Simulation summary

| Formula | Space group | Case | Method | Result | experiment |
|---|---|---|---|---|---|
| W<sub>3</sub>Fe<sub>5</sub> | P4/mmm | under an applied pressure of 3 GPa | LDA | magnetic moment per atom 0.99 μB per atom | - |
| VPt<sub>2</sub>Ag | P4/mmm | - | optPBE-vdW | ΔE<sub>f</sub> -0.37 eV atom⁻¹ | - |
| CdSnS<sub>3</sub> | R-3 | - | HSE06+D3(BJ) | calculated band gap 1.70 eV | - |
| MgZn<sub>5</sub>S<sub>4</sub>Se<sub>2</sub> | P3m1 | - | r2SCAN | hole effective mass m<sub>h</sub>* harmonically averaged over directions 0.438 m_e | - |
| Zn<sub>4</sub>O<sub>3</sub>S | I-42m | under an applied pressure of 8 GPa | optB88-vdW | calculated band gap 0.91 eV | - |
| NaS | P-1 | - | PBEsol | minimum optical phonon frequency ω<sub>min</sub> at the Γ point (imaginary modes negative) 108.5 cm^-1; mean high-frequency relative permittivity 3.985; mean long-wavelength refractive index 1.996 | - |
| Ag2ZnGeS4 | Pc | - | r²SCAN+SOC | ΔE<sub>f</sub> -0.50 eV atom⁻¹ | Ag2ZnGeS4 (phase not stated): formation enthalpy -448.9 kJ/mol (298.15 K, from equilibrium with GeS, Ge and ZnS, extrapolated from about 500 K, EMF of galvanic cells) |
| InTe | Fm-3m | uniaxial ε_[111] = -3%, ε<sub>⊥</sub> = 0 | HISS | minimum optical phonon frequency ω<sub>min</sub> at the Γ point (imaginary modes negative) 83.11 cm^-1 | - |